We ran r2SCAN+rVV10 on the reaction H2O(g) → OH* + H* (dissociative adsorption) at the two atoms of one dimer (bare As and bare As) on clean GaAs(001)(2×4)-β2 (top-layer dimer, 2.55 nm² cell) and found that its transition-state interatomic distance of the O–As bond made in the reaction is 2.04 Å, its transition-state interatomic distance of the H–As bond made in the reaction is 1.61 Å, its d(O–H) at the TS (bond cleaved) is 1.56 Å and its lower bound on the imaginary mode frequency at the first-order saddle point is 937 1/cm.